| Crystal | Case | Functional | Remark | Isotropic ¹¹⁵In hyperfine coupling [MHz] | Principal ¹¹⁵In hyperfine value (smallest in size) [MHz] | Principal ¹¹⁵In hyperfine value (middle in size) [MHz] | Principal ¹¹⁵In hyperfine value (largest in size) [MHz] |
|---|---|---|---|---|---|---|---|
| glassy InGaZnO4 | In atom (neighbours O at 2.14, 2.15, 2.16, 2.17, 2.23 and 2.35 Å; nearest metal In at 2.96 Å; 5.13 Å from the defect) at an O vacancy (charge +1; the missing O was bonded to 1 In, 1 Ga and 2 Zn; nearest metals Ga at 1.9 Å, Zn at 2.2 Å, Zn at 2.3 Å, In at 2.5 Å and Zn at 3.3 Å) | HSE06 on r²SCAN geometries | not checked against measurements; a learned potential made the glass; it may ionize in a larger cell; this method's Ga and In couplings were 30 to 70% too small in two measured radicals; the isotropic part lacks core polarization; this form is never the stable one in HSE06 | 135 | 133 | 133 | 140 |
| amorphous In-Zn-O with In:Zn = 1:2 | In atom (neighbours O at 2.12, 2.14, 2.18, 2.23, 2.31 and 2.32 Å; nearest metal Zn at 3.00 Å; 4.84 Å from the defect) at an O vacancy (charge +1; the missing O was bonded to 2 In and 2 Zn; nearest metals In at 2.0 Å, Zn at 2.3 Å, Zn at 2.5 Å, In at 2.7 Å and Zn at 3.2 Å) | LAK on r²SCAN geometries | not checked against measurements; a learned potential made the glass; it may ionize in a larger cell; the isotropic part lacks core polarization; this form is never the stable one in HSE06 | 55.5 | 54.2 | 54.6 | 57.7 |
| amorphous indium gallium zinc oxide with an atomic ratio of In:Ga:Zn = 3:1:2 | In atom (neighbours O at 2.05, 2.11, 2.17, 2.21 and 2.25 Å; nearest metal Zn at 3.09 Å; 4.68 Å from the defect) at an O vacancy (charge +1; the missing O was bonded to 2 In, 1 Ga and 1 Zn; nearest metals In at 1.7 Å, In at 1.9 Å, Ga at 2.2 Å, Zn at 3.0 Å and Ga at 3.4 Å) | LAK on r²SCAN geometries | not checked against measurements; a learned potential made the glass; it may ionize in a larger cell; the isotropic part lacks core polarization; this form is never the stable one in HSE06 | 51.5 | 50.5 | 50.8 | 53.1 |
| amorphous In-Ga-O with In:Ga = 1:5 | In atom (neighbours O at 2.13, 2.14, 2.14, 2.14, 2.21 and 2.33 Å; nearest metal Ga at 3.14 Å; 4.87 Å from the defect) at an O vacancy (charge +1; the missing O was bonded to 1 In and 2 Ga; nearest metals Ga at 1.7 Å, In at 1.9 Å, Ga at 2.3 Å, Ga at 3.2 Å and Ga at 3.4 Å) | HSE06 on r²SCAN geometries | not checked against measurements; a learned potential made the glass; this method's Ga and In couplings were 30 to 70% too small in two measured radicals; the isotropic part lacks core polarization; this form is never the stable one in HSE06 | 40.7 | 38.8 | 39.1 | 44.3 |
| amorphous In-Zn-O with In:Zn = 1:5 | In atom (neighbours O at 2.03, 2.12, 2.14 and 2.21 Å; nearest metal Zn at 3.01 Å; 1.99 Å from the defect) with the most spin in its sphere at an O vacancy (charge +1; the missing O was bonded to 1 In and 3 Zn; nearest metals Zn at 2.0 Å, In at 2.0 Å, Zn at 2.3 Å, Zn at 2.4 Å and Zn at 3.6 Å) | LAK on r²SCAN geometries | not checked against measurements; a learned potential made the glass; the isotropic part lacks core polarization; this form is never the stable one in HSE06 | 975 | 921 | 924 | 1081 |
| amorphous indium gallium zinc oxide with an atomic ratio of In:Ga:Zn = 2:1:2 | In atom (neighbours O at 2.13, 2.19, 2.22, 2.22, 2.39 and 2.53 Å; nearest metal Zn at 2.92 Å; 4.74 Å from the defect) at interstitial H (charge 0; as H on metal; nearest metals Zn at 1.7 Å, Ga at 2.0 Å, In at 2.9 Å, In at 3.0 Å and Ga at 3.2 Å) | LAK on r²SCAN geometries | a learned potential made the glass; the structure isn't a minimum in HSE06; the isotropic part lacks core polarization; this form is never the stable one in HSE06 | -36.1 | -32.2 | -38.0 | -38.2 |
| amorphous indium gallium zinc oxide with an atomic ratio of In:Ga:Zn = 1:1:4 | In atom (neighbours O at 2.13, 2.14, 2.18, 2.25, 2.30 and 2.64 Å; nearest metal Zn at 2.88 Å; 4.76 Å from the defect) at an O vacancy (charge +1; the missing O was bonded to 1 Ga and 2 Zn; nearest metals Zn at 1.8 Å, Ga at 1.9 Å, Zn at 2.3 Å, Zn at 3.5 Å and Zn at 3.6 Å) | r2SCAN | not checked against measurements; a learned potential made the glass; this method's Ga and In couplings were 30 to 70% too small in two measured radicals; the isotropic part lacks core polarization; this form is never the stable one in HSE06 | 30.7 | 29.6 | 29.9 | 32.7 |
| amorphous indium gallium zinc oxide with an atomic ratio of In:Ga:Zn = 1:2:1 | In atom (neighbours O at 2.05, 2.14, 2.16, 2.16 and 2.26 Å; nearest metal Ga at 2.97 Å; 2.91 Å from the defect) at interstitial H (charge 0; as H on metal; nearest metals Ga at 1.7 Å, Ga at 2.7 Å, In at 2.9 Å, Ga at 3.0 Å and Ga at 3.1 Å) | LAK on r²SCAN geometries | a learned potential made the glass; the isotropic part lacks core polarization; this form is never the stable one in HSE06 | -32.5 | -31.3 | -32.9 | -33.3 |